Simulation summary

compound & functional & remark & E$_{ad}$, free-atom reference (negative for exothermic adsorption) [eV] \\
\hline
homoepitaxial Rh adatom on Rh(111) under 1.5% biaxial compressive strain & PBEsol & the same calculation in r2SCAN+rVV10 missed its lab check on metal adatoms & -4.950 \\
isolated W adatom on Mo(110) whose top layer contains Ni at a fraction of 1/4 & RPBE & the same calculation in r2SCAN+rVV10 missed its lab check on metal adatoms; the added element's arrangement is assumed & -6.211 \\
homoepitaxial Ir adatom on Ir(111) under 1.5% biaxial compressive strain & PBEsol & the same calculation in r2SCAN+rVV10 missed its lab check on metal adatoms & -5.983 \\
single Ru atom adsorbed on the Cu(100) surface at 1/4 ML C coverage & RPBE & the same calculation in r2SCAN+rVV10 missed its lab check on metal adatoms; the adatom is metastable, as it's lower once it enters or rearranges the surface; the added element's arrangement is assumed & -4.083 \\
isolated Mo adatom on Co(0001) whose top layer contains Al at a fraction of 1/4 & RPBE & the same calculation in r2SCAN+rVV10 missed its lab check on metal adatoms; the added element's arrangement is assumed & -3.661 \\
isolated Mn adatom on Cl-terminated Si(100)-(2×1) (one Cl per dimer atom) & r2SCAN+rVV10 & this method missed its lab check on metal adatoms; the adatom is metastable, as it's lower once it enters or rearranges the surface; may depend on the cell and k-mesh & -1.647 \\
isolated W adatom on Ta(110) whose top layer contains Sn at a fraction of 1/4 & PBEsol & the same calculation in r2SCAN+rVV10 missed its lab check on metal adatoms; the added element's arrangement is assumed & -6.505 \\
isolated C adatom on W(110) & PBEsol & not checked against measurements & -8.637 \\
single Ir adatom on uncoated MgO(100) & rev-vdW-DF2 & the same calculation in r2SCAN+rVV10 missed its lab check on metal adatoms & -2.182 \\
single Ru adatom on Ru(0001) with a 3:1 Ru:Al mixed surface layer & r2SCAN+rVV10 & this method missed its lab check on metal adatoms; functionals disagree on its spin; the slab's magnetism may be an artefact; the added element's arrangement is assumed & -5.177 \\
single Mg atom adsorbed on clean TiN(111) with Ti as the outermost layer & rev-vdW-DF2 & the same calculation in r2SCAN+rVV10 missed its lab check on metal adatoms & -1.869 \\
a single Al adatom on Al(111) under 3% of biaxial compression & r2SCAN+rVV10 & this method missed its lab check on metal adatoms & -2.594 \\
isolated N adatom on Ni(111) & RPBE & not checked against measurements & -4.978 \\